{"compound": "gas-phase dissociation As2H4⁺ → AsH2⁺ + AsH2", "system": "parent molecule: diarsane", "method": "ωB97M-V//ωB97X-D3(BJ)", "remark": "not checked against measurements", "D(0 K) [eV]": 2.53}
{"compound": "gas-phase dissociation CF3OCHF2⁺ → CF3O⁺ (much stretched) + CHF2", "system": "parent molecule: difluoromethyl trifluoromethyl ether", "method": "ωB97M-V//ωB97X-D3(BJ)", "remark": "not checked against measurements; the ion is at best metastable; DFT may falsely share the charge between the ion's pieces", "D(0 K) [eV]": 4.71}
{"compound": "gas-phase reaction FeH(CO)4⁻ → FeH(CO)3⁻ + CO", "method": "ωB97M-V//ωB97X-D3(BJ)", "remark": "not checked against measurements; the double hybrid and the other functionals disagree; a ground state's spin is unsure", "D(0 K) [eV]": 1.88}
{"compound": "gas-phase dissociation PdCpF⁻ → PdCp + F⁻", "method": "ωB97M-V//ωB97X-D3(BJ)", "remark": "not checked against measurements; a structure keeps a stray imaginary mode", "D(0 K) [eV]": 2.39}
{"compound": "the gas-phase dissociation AgMe⁺ → Ag + CH3⁺", "method": "ωB97M-V//ωB97X-D3(BJ)", "remark": "not checked against measurements", "D(0 K) [eV]": 3.49}
{"compound": "gas-phase dissociation GaCl(OEt)⁻ → Ga(OEt) + Cl⁻", "method": "ωB97M-V//ωB97X-D3(BJ)", "remark": "not checked against measurements", "D(0 K) [eV]": 1.28}
{"compound": "gas-phase dissociation Ir(iPr-amd)(CO)⁺ → Ir(iPr-amd) + CO⁺", "system": "iPr-amd: N,N'-diisopropylacetamidinato", "method": "ωB97M-V//ωB97X-D3(BJ)", "remark": "not checked against measurements", "D(0 K) [eV]": 10.64}
{"compound": "the gas-phase dissociation AsBr⁻ → As + Br⁻", "method": "ωB97M-V//ωB97X-D3(BJ)", "remark": "not checked against measurements", "D(0 K) [eV]": 0.74}